According to diffusion Monte Carlo on cohesion (with LDA's fixed nodes, against r2SCAN), BaCaBe4P4 in Cmmm has a change in cohesive energy on going from DFT to diffusion QMC of -0.25 eV/atom.
At the r2SCAN+D4 level, Bi2Ge3Te6 in Cm shows a calculated density of 6.68 g/cm³ and a signed distance to the hull of all other phases (positive above) of 70 meV/atom. When Bi2Ge3Te6 (trigonal, R-3m) is measured, the density is 7.111 g/cm³ (X-ray density).
According to DFT-HSE06, K$_{2}$PH$_{2}$ in Imm2, orthorhombic has a calculated lowest direct bandgap of 1.87 eV.
According to DFT-PBE, chalcopyrite MnGeAs$_{2}$ has a cell volume per atom of 23.6 Å^3/atom.